DFT results

organosilicate glass (SiCOH) with one methyl group to each Si (modelled as Si22C22O33H66), reaction Si-O + HCl → Si-Cl + H-O of one molecule with one Si-O bond, at one 1.65 Å bond picked for a low product, with the attacked Si bonded to 3 O and 1 C, and the leaving O to 2 Si at an angle of 128° to the bond | PBE0-D3(BJ) on r2SCAN+rVV10 geometries (remark: barely checked against measurements; the glass is a bond-switching model; probably about 0.2 eV too low, to judge by coupled cluster on molecules) | E_TS (vs. free gas + empty glass) 1.08 eV | energy barrier relative to the most stable pre-reaction complex at the bond 1.27 eV
amorphous SiO2 film surface with an areal OH density of 4.1/nm², reaction [CHO2]* + Ru(tmm)(CO)3 → [CHO2]Ru(tmm)(CO)2* + CO (Ru(tmm)(CO)3 = tricarbonyl(trimethylenemethane)ruthenium) at a full inhibitor layer of HCOOH (bound by HCOOH + OH* → CHO2* + H2O; 4.1 per nm²), less one molecule per cell,, 1.45 nm² surface unit cell | ωB97M-V//r2SCAN+rVV10 (remark: not checked against measurements; an unconfirmed saddle; one patch of a glass that a learned potential made; the slab has a lower form) | ΔE_TS (vs. separated reactants) 1.02 eV | activation barrier relative to the adsorbed state 1.65 eV
amorphous Al2O3 film surface with an areal OH density of 7.2/nm², reaction WF6 → WF5* + F* at a full inhibitor layer of acetic acid (bound by AcOH + OH* → C2H3O2* + H2O; 5.4 per nm²), less one molecule per cell,, 1.11 nm² surface unit cell | rev-vdW-DF2//r2SCAN+rVV10 (remark: not checked against measurements; a higher saddle may lie on the way; a surface atom is drawn up, over an unknown barrier; one patch of a glass that a learned potential made; the reference layer relaxed to a lower form; the slab has a lower form; the top may be a constrained point on the way into the layer) | ΔE_TS (vs. separated reactants) 2.26 eV | inhibitor-induced shift in transition-state energy (inhibited minus uninhibited surface, each at its best site) 3.35 eV
amorphous Ta2O5 film surface with an areal OH density of 4.7/nm², reaction O-H* + Ru(EtCp)2 → O-Ru(EtCp)* + EtCpH (Ru(EtCp)2 = bis(ethylcyclopentadienyl)ruthenium) at a full inhibitor layer of ethanol (bound by EtOH + OH* → C2H5O* + H2O; 4.7 per nm²), less one molecule per cell,, 1.27 nm² surface unit cell | ωB97M-V//r2SCAN+rVV10 (remark: not checked against measurements; from a constrained structure, not a true saddle; one patch of a glass that a learned potential made; the slab has a lower form) | ΔE_TS (vs. separated reactants) 0.93 eV | activation barrier relative to the adsorbed state 1.92 eV | inhibitor-induced shift in transition-state energy (inhibited minus uninhibited surface, each at its best site) 0.69 eV
clean Ru(0001), reaction Ru(acac)2(CO)2 → Ru(acac)(CO)2* + acac* (Ru(acac)2(CO)2 = bis(acetylacetonato)dicarbonylruthenium), 1.57 nm² surface unit cell | RPBE//r2SCAN+rVV10 (remark: r2SCAN+rVV10 missed its lab check on barriers; a higher saddle may lie on the way; crowded by its periodic images) | ΔE_TS (vs. separated reactants) 1.15 eV
fluorinated silicate glass (SiOF) containing 7 at.% F (Si36F8O68 cell), reaction Si-O + HCl → Si-Cl + H-O of one molecule with one Si-O bond, typical-bond average, N = 3 | rev-vdW-DF2 on r2SCAN+rVV10 geometries (remark: barely checked against measurements; the glass is a bond-switching model; probably about 0.2 eV too low, to judge by coupled cluster on molecules; at some sites the attacked bond doesn't fully break) | E_TS (vs. free gas + empty glass) 1.59 eV | energy barrier relative to the most stable pre-reaction complex at the bond 1.51 eV
clean Cu(111), reaction Ru(EtCp)2 → C14H17Ru* + H* (by C-H scission; Ru(EtCp)2 = bis(ethylcyclopentadienyl)ruthenium) at a full inhibitor layer of methanethiol (bound by MeSH → CH3S* + ½ H2; 6.1 per nm²), less one molecule per cell,, 1.48 nm² surface unit cell | rev-vdW-DF2//r2SCAN+rVV10 (remark: not checked against measurements; an unconfirmed saddle; the inhibitors move aside, over an unknown barrier) | ΔE_TS (vs. separated reactants) 1.26 eV | activation barrier relative to the adsorbed state 1.98 eV | inhibitor-induced shift in transition-state energy (inhibited minus uninhibited surface, each at its best site) 0.92 eV
clean W(110), reaction Hf(NMe2)4 → C8H23HfN4* + H* (by C-H scission; Hf(NMe2)4 = tetrakis(dimethylamido)hafnium) at a full inhibitor layer of methoxytrimethylsilane (bound by SiMe3(OMe) → SiC4H11O* + ½ H2; 2.7 per nm²), less one molecule per cell,, 1.48 nm² surface unit cell | optB88-vdW//r2SCAN+rVV10 (remark: not checked against measurements) | ΔE_TS (vs. separated reactants) -0.44 eV | inhibitor-induced shift in transition-state energy (inhibited minus uninhibited surface, each at its best site) 2.48 eV | reaction energy to the adsorbed products, relative to the separated reactants -1.55 eV
clean Co(0001), reaction MoO2Br2 → MoO2Br* + Br*, 0.84 nm² surface unit cell | r2SCAN+rVV10 (remark: this method missed its lab check on barriers) | ΔE_TS (vs. separated reactants) -3.04 eV
amorphous HfO2 with 6.7 OH per nm², reaction O-H* + Ru(EtCp)2 → O-Ru(EtCp)* + EtCpH (Ru(EtCp)2 = bis(ethylcyclopentadienyl)ruthenium) at a full inhibitor layer of butylphosphonic acid (bound by BuPO3H2 + OH* → PC4H10O3* + H2O; 3.3 per nm²), 1.19 nm² cell | rev-vdW-DF2//r2SCAN+rVV10 (remark: not checked against measurements; one patch of a glass that a learned potential made) | ΔE_TS (vs. separated reactants) 2.97 eV | activation barrier relative to the adsorbed state 3.68 eV | inhibitor-induced shift in transition-state energy (inhibited minus uninhibited surface, each at its best site) 2.15 eV | reaction energy to the adsorbed products, relative to the separated reactants 2.92 eV | ΔE, separated reactants → separated products 2.04 eV
bare TiN(100), reaction MoOCl4 → MoOCl3* + Cl* at a full inhibitor layer of butylphosphonic acid (bound by BuPO3H2 → PC4H10O3* + ½ H2; 5.6 per nm²), less one molecule per cell,, 1.78 nm² cell | rev-vdW-DF2//r2SCAN+rVV10 (remark: not checked against measurements; from a constrained structure, not a true saddle; its electronic state is in doubt) | ΔE_TS (vs. separated reactants) -0.64 eV | inhibitor-induced shift in transition-state energy (inhibited minus uninhibited surface, each at its best site) 3.82 eV
clean Mo(110), reaction Mo(PhEt)2 → C16H19Mo* + H* (by C-H scission; Mo(PhEt)2 = bis(ethylbenzene)molybdenum) at a full inhibitor layer of bis(dimethylamino)dimethylsilane (bound by SiMe2(NMe2)2 → SiC6H17N2* + ½ H2; 2.0 per nm²), 1.54 nm² surface unit cell | optB88-vdW//r2SCAN+rVV10 (remark: not checked against measurements; a structure isn't fully relaxed; the inhibitors move aside, over an unknown barrier) | ΔE_TS (vs. separated reactants) 0.52 eV | inhibitor-induced shift in transition-state energy (inhibited minus uninhibited surface, each at its best site) 3.38 eV | reaction energy to the adsorbed products, relative to the separated reactants -0.50 eV
amorphous Si3N4 with surface densities of 4.3 NH2 and 4.3 NH per nm², reaction N-H* + HfCp2Me2 → N-Hf(C5H5)2Me* + CH4 (HfCp2Me2 = bis(cyclopentadienyl)dimethylhafnium) at a full inhibitor layer of acetic acid (bound by AcOH + NH2* → C2H3O2* + NH3; 4.3 per nm²), 1.16 nm² surface unit cell | rev-vdW-DF2//r2SCAN+rVV10 (remark: not checked against measurements; from a constrained structure, not a true saddle; its edge-sharing tetrahedra may be unusually reactive; one patch of a glass that a learned potential made; the slab has a lower form) | ΔE_TS (vs. separated reactants) 1.22 eV | activation barrier relative to the adsorbed state 1.97 eV | inhibitor-induced shift in transition-state energy (inhibited minus uninhibited surface, each at its best site) 1.05 eV
amorphous SiOₓ with x = 1.75 (modelled as Si40O70), reaction Si-Si + HF → Si-F + H-Si of one molecule with one Si-Si bond, lowest found in a search over such bonds | PBE0-D3(BJ) on r2SCAN+rVV10 geometries (remark: barely checked against measurements; the glass is a bond-switching model; probably about 0.2 eV too low, to judge by coupled cluster on molecules; a higher saddle may lie on the way) | E_TS (vs. free gas + empty glass) 1.32 eV
adsorbate-free Si(001)-(2×1), reaction PH3(g) → PH2* + H* (dissociative adsorption; PH2 goes to the Si atom and H to the Ga atom) at the two atoms of one dimer (bare Si and bare Ga), surface cell area 2.36 nm² | rev-vdW-DF2//r2SCAN+rVV10 (remark: r2SCAN+rVV10 missed its lab check on barriers) | relative energy of the transition state (zero = separated reactants) 0.03 eV | reverse activation energy 1.32 eV
amorphous TiO2 film surface with an areal OH density of 4.1/nm², reaction [C2H3O2]* + HfCl4 → Cl* + [C2H3O2]HfCl3* at a full inhibitor layer of acetic acid (bound by AcOH + OH* → C2H3O2* + H2O; 4.1 per nm²), less one molecule per cell,, 1.46 nm² surface unit cell | optB88-vdW//r2SCAN+rVV10 (remark: not checked against measurements; one patch of a glass that a learned potential made) | ΔE_TS (vs. separated reactants) -0.36 eV | activation barrier relative to the adsorbed state 0.82 eV | reaction energy to the adsorbed products, relative to the separated reactants -1.46 eV
BPSG (Si28B6P4O75 model, Si:B:P = 14:3:2), reaction B-O + NH3 → B-NH2 + H-O of one molecule with one B-O bond, lowest obtained in a survey of bonds of the same type | r2SCAN on r2SCAN+rVV10 geometries (remark: barely checked against measurements; the glass is a bond-switching model; probably about 0.2 eV too low, to judge by coupled cluster on molecules) | E_TS (vs. free gas + empty glass) 0.31 eV
hybrid organosilica glass (SiCOH) with CH2 substituted for one in four bridging oxygens (simulation cell Si32C16O48H32), reaction Si-C + H2 → Si-H + H-C of one molecule with one Si-C bond, lowest obtained in a survey of bonds of the same type | r2SCAN+rVV10 (remark: barely checked against measurements; the glass is a bond-switching model; probably about 0.2 eV too low, to judge by coupled cluster on molecules) | E_TS (vs. free gas + empty glass) 2.59 eV
borosilicate glass with four B to 15 Si (modelled as Si30B8O72), reaction B-O + H2O → B-OH + H-O of one molecule with one B-O bond, at one 1.36 Å bond picked for a low transition state, with the attacked B bonded to 3 O, and the leaving O to 1 B and 1 Si at an angle of 141° to the bond | r2SCAN on r2SCAN+rVV10 geometries (remark: barely checked against measurements; the glass is a bond-switching model; probably about 0.2 eV too low, to judge by coupled cluster on molecules) | E_TS (vs. free gas + empty glass) 0.48 eV | energy barrier relative to the most stable pre-reaction complex at the bond 0.87 eV
H-terminated Si(100)-(2×1), one H per surface dimer atom, reaction Si-H* + Hf(NMe2)4 → Si-NMe2* + HfH(NMe2)3 (Hf(NMe2)4 = tetrakis(dimethylamido)hafnium) at a full inhibitor layer of butylphosphonic acid (bound by BuPO3H2 + H* → PC4H10O3* + H2; 5.1 per nm²), less one molecule per cell,, 1.18 nm² surface unit cell | r2SCAN+rVV10 (remark: not checked against measurements; a structure isn't fully relaxed; a surface atom is drawn up, over an unknown barrier; from a constrained structure, not a true saddle; other bonds change too) | ΔE_TS (vs. separated reactants) 3.82 eV | activation barrier relative to the adsorbed state 4.50 eV
porous carbon-doped oxide (SiCOH) with a methyl-to-silicon ratio of 2:3 (Si27C18O45H54 supercell), reaction Si-O + NH3 → Si-NH2 + H-O of one molecule with one Si-O bond, scissile bond of 1.64 Å chosen to give a low-energy transition structure, attacked Si center bearing 3 O and 1 C, departing O 2-fold coordinated by Si with a bond angle of 128° | r2SCAN on r2SCAN+rVV10 geometries (remark: barely checked against measurements; the glass is a bond-switching model; probably about 0.2 eV too low, to judge by coupled cluster on molecules) | E_TS (vs. free gas + empty glass) 1.09 eV | energy barrier relative to the most stable pre-reaction complex at the bond 1.07 eV
amorphous MoO3, OH coverage 4.1 nm⁻² (native MoOx model), reaction O-H* + MoCl5 → O-MoCl4* + HCl at a full inhibitor layer of ethanol (bound by EtOH + OH* → C2H5O* + H2O; 3.4 per nm²), 1.46 nm² surface unit cell | r2SCAN+rVV10 (remark: not checked against measurements; from a constrained structure, not a true saddle; one patch of a glass that a learned potential made; the products lie above the transition state) | ΔE_TS (vs. separated reactants) -0.60 eV | inhibitor-induced shift in transition-state energy (inhibited minus uninhibited surface, each at its best site) -0.31 eV
hydrogen-free silicon oxycarbide glass with 9 atomic percent carbon (simulated as Si42C10O64), reaction Si-O + HF → Si-F + H-O of one molecule with one Si-O bond, single typical site: bond length 1.61 Å, Si under attack with 4 O neighbors, departing O with 2 Si neighbors and a bond angle of 122° | rev-vdW-DF2 on r2SCAN+rVV10 geometries (remark: barely checked against measurements; the glass is a bond-switching model; probably about 0.2 eV too low, to judge by coupled cluster on molecules; the attacked bond doesn't fully break) | E_TS (vs. free gas + empty glass) 0.78 eV | energy barrier relative to the most stable pre-reaction complex at the bond 1.16 eV
HfSiO4 glass, reaction Si-O + H2O → Si-OH + H-O of one molecule with one Si-O bond, one scissile bond (1.65 Å, chosen for a low TS), attacked Si center bound to 4 O, leaving-group O to 1 Si and 2 Hf at 102° and 127° to the scissile bond | r2SCAN+rVV10 (remark: barely checked against measurements; a learned potential made the glass; other bonds change too; probably about 0.2 eV too low, to judge by coupled cluster on molecules; the search is unsure in glasses with a metal; the highest of 2 saddles; the attacked bond doesn't fully break; a higher saddle may lie on the way) | E_TS (vs. free gas + empty glass) -0.37 eV